La8As5P [I-4], Sb substituting for As (site 2 of 2), 20% Sb by HSE06 -> N(E) within ~0.4 eV of E_F 0.666 states/eV per atom